First-principles data

Task: estimate the r²SCAN result for ordered Mg₀.₅Cd₀.₅Se(112) surface (P4̄m2).
Answer: E_surf 0.45 J/m^2

Task: estimate the r²SCAN result for InWO₄ (indium tungsten oxide) (P2/c).
Answer: minimum directional plasma frequency 0.52 eV, maximum plasma frequency over all directions 1.80 eV, unscreened plasma frequency along a 1.77 eV, b-axis plasma frequency 0.52 eV, ħω_p,c 1.80 eV and rms Fermi velocity 1.98 10⁵ m/s

Task: estimate the r²SCAN result for intermetallic Fe₂Co₃Ga (P6̄2m).
Answer: modulus of rigidity (G) 51 GPa and Young's modulus 141 GPa

Task: estimate the Kwant, on bands from HSE06 with spin-orbit coupling result for SnS₂ (tin sulfide) (I4̄2d) (remark: or less).
Answer: peak tunnelling current density under forward bias -6 log₁₀ of A/cm²

Task: estimate the r²SCAN+rVV10, harmonic result for Sc₅GeTe₅ (C2/m).
Answer: lowest r2SCAN phonon frequency at zone-boundary points q = G/2 (negative if imaginary) 43 cm⁻¹, highest zone-centre mode frequency from r²SCAN, neglecting LO–TO splitting 237 cm⁻¹, lowest zone-centre optical mode frequency calculated with r2SCAN (negative if imaginary) 59 cm⁻¹, r²SCAN mean phonon frequency 147 cm⁻¹, zero-point energy (ZPE) calculated with r2SCAN 27.4 meV/atom and upper edge divided by lower edge of the lowest-frequency gap in the r2SCAN phonon spectrum (set to 1 without a gap) 1

Task: estimate the r²SCAN result for Zr₃AlC₄ (zirconium aluminum carbide) (Pm3̄m).
Answer: E_p,mid/E_p,max of the three principal plasma energies 1, total solar absorptance of a smooth, flat surface 47 %, visible light transmission (VLT) at 10 nm film thickness 38 %, plasmonic quality factor −ε_1/ε_2 at 532 nm 0.00, reflectance at 532 nm 41 % and difference in %R between polarizations (λ = 532 nm) 0 points

Q: What does r²SCAN+rVV10 give for Sc₃Ni₄Si₄ (scandium nickel silicide) (Immm)?
A: The net spin moment is 0.00 μ_B/atom.

Q: What does r²SCAN, for one domain at 0 K give for Ba2In2O5 (Ima2)?
A: The magnitude of the longitudinal piezoelectric coefficient d_33 along c is 5.1 pC/N.

Task: estimate the r²SCAN result for intermetallic MnFe₃Al₄ (I4/mmm).
Answer: V/N 12.8 A^3/atom

Q: What does r²SCAN give for Li₂Mg₂Ge₅O₁₃ (P1̄)?
A: The heat of formation is -2.08 eV/atom.

Task: estimate the HSE06 result for SrMgCoN₂ (strontium magnesium cobalt nitride) (C2/m).
Answer: computed direct band gap 1.93 eV

Task: estimate the r²SCAN result for beta-Na₂ThF₆.
Answer: heat of formation -3.85 eV/atom

Task: estimate the HSE06 result for LiTa₃O₈ (lithium tantalum oxide) (C2/c).
Answer: largest principal value of the lattice thermal conductivity tensor at room temperature (HSE06, phonon BTE) 3.41 W/m·K

Q: What does r²SCAN give for intermetallic Cu₄AgSn(111) surface (F4̄3m)?
A: The E_surf is 1.17 J/m^2.

Task: estimate the r²SCAN result for V₄GaGeC₂ (P6̄m2).
Answer: bulk elastic modulus 195 GPa

Q: What does Boltzmann equation in the hybrid HSE06, with S's mass set to 127.6 give for Tb₂TeS₂ (Pnma) (temperature: 300, mass of: S, mass: 127.6)?
A: The relative coherence contribution to the lattice thermal conductivity at room temperature (BTE, HSE06, mass of one element modified) is 15.29 %, the 4ph share of the total scattering rate of heat-carrying phonons at room temperature (HSE06 phonon BTE, mass substitution on one element) is 9.0 %, the MFP above which phonons carry half of the heat at room temperature (HSE06 Boltzmann transport, mass of one element altered) is 6.6 nm, the HSE06 phonon BTE thermal conductivity in the a direction at room temperature with a modified mass for one atomic species is 1.16 W/m·K, the b-axis lattice thermal conductivity κ_lat at room temperature with mass substitution on one element (HSE06, phonon BTE) is 2.09 W/m·K and the lattice thermal conductivity along the c axis at room temperature (BTE, HSE06) with the atomic mass of one element altered is 1.35 W/m·K.

Task: estimate the r²SCAN+rVV10 result for the (100) face of Y₅Cu₂Te₂ (yttrium copper telluride) (Cmce).
Answer: work function Φ 3.73 eV

Task: estimate the r²SCAN result for KAuO₂ (potassium gold oxide) (Pmmm).
Answer: computed energy band gap 1.52 eV

Task: estimate the r²SCAN result for LaY₂Ge₄ (lanthanum yttrium germanide) (Immm).
Answer: highest zone-centre vibrational wavenumber excluding the longitudinal-optical (LO) shift 219 cm⁻¹, lowest optical phonon frequency 49 cm⁻¹ and La vibrational wavenumber (in phase with its own images) 99.9 cm⁻¹

Task: estimate the r²SCAN, intrinsic part, bands filled at 300 K result for ScNb3C4 (Cmmm).
Answer: r²SCAN intrinsic SHC for a spin current polarized along its flow direction 108 ħ/e S/cm and spin Hall conductivity (r2SCAN) -177 ħ/e S/cm

Q: What does fully quasi-harmonic phonons in HSE06 (with r²SCAN's k-mesh correction) give for CaF2-type NiSi₂?
A: The average linear thermal expansion coefficient at room temperature (HSE06, full QHA) is 10.5 ppm/K.
Experimentally, NiSi2 (Fm-3m) has a linear thermal expansion coefficient of 12.06 10⁻⁶/K.

Task: estimate the r²SCAN result for CsCl-type CaPd.
Answer: volumetric mass density 5.65 g/cm³, E_hull (compound itself excluded from the hull) 11 meV/atom, atomisation energy per atom 3.75 eV/atom and DOS at E_F 0.325 per eV per atom

Q: What does r²SCAN give for Sr₂PdO₃ (strontium palladium oxide) (C2/c)?
A: The net spin moment is 0.00 μ_B/atom.

Task: estimate the r²SCAN result for intermetallic V₃Zn₂ (I4/mmm).
Answer: V/N 14.0 A^3/atom

Task: estimate the HSE06 result for Y₂Te₅ (yttrium telluride) (Cmcm).
Answer: heat of formation -1.19 eV/atom

Q: What does r²SCAN, for the best-conducting or the mean polarisation give for Ti5In2Sn (I4/mmm) (remark: above a zero of ε1 at 0.67 eV that is too damped to count)?
A: The first plasmon energy E_p (best-conducting or mean polarisation) is 14.76 eV.

Task: estimate the HSE06 result for Mg₂InPN₄ (Pmn2₁).
Answer: computed energy band gap 3.27 eV

Task: estimate the r²SCAN+rVV10 result for intermetallic Hg₈In(113̄) surface (C2/m).
Answer: E_surf 0.51 J/m^2

Q: What does r²SCAN+rVV10 give for Ta₆C₃N(101̄7) surface (R3)?
A: The E_surf is 3.47 J/m^2.

Q: What does r²SCAN give for ST12 Ge?
A: The computed direct band gap is 0.72 eV.

Q: What does r²SCAN, with HSE06's ε∞ give for Ca₂FeO₃Br (P4/nmm)?
A: The ω_max(Γ) with LO–TO splitting is 746 cm⁻¹.

Task: estimate the a photodiode's simulation (drift-diffusion, with HSE06's gap and AMSET on r²SCAN's bands) result for HfSnO₄ (hafnium tin oxide) (P2/c) (wavelength: 193, thickness: 1200, diameter: 40, bias: 3, gap: HSE06, bands: semilocal).
Answer: quantum efficiency at a wavelength of 193 nm 100 % and saturation photocurrent density 2274.3 A/cm²